First-principles data

ordered Al2Se2Te0.5S0.5 in Pmm2, #25 / M05-2X / theoretical band gap: 5.6 eV
RbLaSe2 in R-3m / sX-LDA / theoretical band gap: 2.5 eV